Computed values

When Au₂BaLaZn₂ (space group P3̄m1) is calculated with vdW-DF-cx, the density of states N(E) averaged over approximately E_F ± 0.4 eV is 0.721 states/eV per atom. When an Ir(Mg) center in Mg₂N₃P (space group Cmc2₁) (1 in every 12 substituted) is calculated with hybrid DFT (HSE06), the substitutional energy is 5.22 eV. When the (001) surface plane of AgRu₅Y₆ (space group Immm) (7.2 Å slab) is calculated with PET-MAD-S 1.6 (machine-learned potential), the γ_surf is 1.77 J/m^2. When CoFe₄Mn₂ (space group R3m) is calculated with DFT (r2SCAN), the total magnetic moment per atom is 2.90 μ_B/atom. When a V(As) (q = 0) center (site 6 of 8) in AlAs₄In₃ (space group R3m) (pure-element reservoirs, 48-atom supercell) is calculated with SevenNet-0 (machine-learned potential), the defect formation enthalpy ΔH_f is 1.43 eV. We ran r2SCAN+SOC on a Na(Sn) center in alpha-elemental tin (space group Fd3̄m) (1 in every 32 substituted) (remark: doubtful: it includes the strain energy of another functional's geometry) and found that its substitutional energy is 1.67 eV. We ran HSE12s on the (100) surface of Mg3S2Se (space group Immm) (7.4 Å film) and found that its computed minimum direct energy gap is 2.594 eV. We ran DFT (r2SCAN) on the (112̄0) surface plane of As₂Cd₂Ra (space group P3̄m1) (6.8 Å slab) and found that its conduction band minimum below the vacuum level is 3.29 eV. We ran DFT (r2SCAN) on Heusler Fe₂GaTi (remark: doubtful) and found that its total magnetic moment per atom is 0.93 μ_B/atom. We ran DFT (r2SCAN) on Au3Cu (space group Pmmm) and found that its density of states N(E) averaged over approximately E_F ± 0.2 eV is 0.266 states/eV per atom and its average v_F is 11.07 10⁵ m/s. We ran DFT (PBEsol) on a slab model of the (010) surface of Cu₅Sb (t ≈ 8 Å, outermost Sb atoms replaced with As) (remark: doubtful) and found that its density of states N(E) averaged over approximately E_F ± 0.2 eV is 0.271 states/eV per atom. We ran DFT (PBEsol) on the (010) surface plane of I₅K₃Na₂ (space group Immm) (3.4 Å slab) and found that its ionisation energy is 5.72 eV. When a V(Al) (q = 0) center (site 2 of 4) in Al₄In₃P₄Sb₃ (space group R3m) (simulation box of 42 atoms) is calculated with DFT (r2SCAN), the density of states N(E) averaged over approximately E_F ± 0.4 eV is 0.165 states/eV per atom. We ran DFT (r2SCAN) on a Mo(Ta) center in MgTaTi (space group P4/nmm) (1 in every 8 substituted) and found that its unit-cell parameter a is 3.274 angstrom, its unit cell dimension c is 10.69 angstrom, its average distance from the impurity site to the 14 nearest atoms is 2.982 angstrom and its change in average atomic volume is -0.632 %. We ran TASK on the (001) surface plane of silver metaborate (space group C2/c) (11.4 Å slab) and found that its ionisation energy is 6.28 eV. When a Se(Te) center in CdI2-type hafnium(IV) telluride (1 in every 18 substituted) is calculated with r2SCAN+D3(BJ), the substitutional energy is -0.79 eV.